Computed values

With ωB97X-D3(BJ), we obtain for the reactant complex of the gas-phase protolysis W((CH3)3CN)2(N(CH3)2)2 + N2H4 → W((CH3)3CN)2(N(CH3)2)(NH2NH) + HN(CH3)2 (2S+1 = 1) a r(W–N) of the scissile bond of 1.97 Å, a Mayer bond order for the tungsten–nitrogen bond that undergoes cleavage in the reaction of 1.03, a r(H–N) of the scissile bond of 1.02 Å, a Mayer bond order for the hydrogen–nitrogen bond that undergoes cleavage in the reaction of 0.96, a W–N distance (bond formed in the reaction) of 3.85 Å and a W–N Mayer BO (bond made in the reaction) of 0.04.